First-principles data

formula	system	functional	remark	Rice-Wang strengthening energy per solute atom (positive = strengthening, negative = embrittling), solute in its most stable site on either fracture surface [eV]	ΔW_sep (solute at its lowest-energy fracture-surface site) [J/m^2]
bcc Mo Σ13 (431)[-111] symmetric tilt grain boundary containing F	one solute per 1.01 nm² of boundary area	DFT-r2SCAN	only its sign was checked against measurements	-3.56	-0.56